Σ3 (22-1)/(001) [1-10] asymmetric tilt grain boundary in aluminum, fcc phase by DFT (r2SCAN) (remark: this method missed its lab check) -> grain boundary energy 0.469 J/m², excess volume per area 0.24 Å